r²SCAN+rVV10 gives cubic Rh3HfB [Pm-3m] a B0 of 251 GPa.
rev-vdW-DF2 predicts that rhombohedral TaSeS [R3m] (R3m order with 25% unlike pairs) has an average volume per atom of 20.7 Å3/atom.
Tersoff (force field) predicts that hexagonal SiGe [P-6m2] has an average volume per atom of 21.3 Å3/atom.
DFT-PBEsol predicts that orthorhombic Co3Mn2Si [Cmmm] (+1.5% biaxial strain in the (001) plane) has a density of states N(E) averaged over approximately EF ± 0.4 eV of 0.609 states/eV per atom, a spin polarisation near the Fermi level of 66.68 %, a largest atomic spin magnetic moment of 2.916 Bohr magnetons, an E_strain of 4.936 meV atom⁻¹ and a mean in-plane stress σ∥ (positive = tensile) of 4.712 GPa.
LDA (VWN) predicts that Hf8Cr [I4/mmm] has a density of states N(E) averaged over approximately EF ± 0.2 eV of 1.486 states/eV per atom.
SG4 gives Hg2SiSe4 [I-42m] (remark: without LO-TO splitting) a highest phonon wavenumber at q = 0 (without LO–TO splitting) of 419 cm^-1.
DFT-r2SCAN predicts that monoclinic Pb4CdTe2Se3 [Cm] has an average volume per atom of 31.0 Å3/atom.
PET-OMat-S (machine-learned potential) gives W2Mo2Ni [P1] (-0.75% biaxial strain in the (001) plane) an E_strain of 1.122 meV atom⁻¹ and a mean in-plane stress σ∥ (positive = tensile) of -1.624 GPa.
WC gives rhombohedral GaCo3Ti2 [R-3m] a density of states N(E) averaged over approximately EF ± 0.2 eV of 0.991 states/eV per atom.
PET-OMat-S (machine-learned potential) predicts that tetragonal Sn3GeSi2 [I-4m2] has an average volume per atom of 28.7 Å3/atom.
DFT-r2SCAN predicts that hexagonal manganese telluride (MnTe) [P6_3/mmc] has a largest atomic spin magnetic moment of 4.134 Bohr magnetons. Measurements on it find an ordered moment of 5 μB (NiAs type, for Mn).
DFT-r2SCAN gives Au2HgSnS2Te2 [Fmm2] (on the lattice of Ag2HgSnS2Te2) (remark: doubtful) a mean nearest-neighbour distance of 2.578 angstrom.